Simulation summary

## intermetallic Nb4VIr5 (110) surface (space group P4/mmm, #123), 6.0 Å thick film
r²SCAN results
surface energy per unit area: 2.92 J/m2

## intermetallic Ba3Al4 (100) surface (space group Immm, #71), 11.4 Å thick film
r²SCAN results
remark: doubtful: it includes the strain energy of another functional's geometry
surface energy per unit area: 0.73 J/m2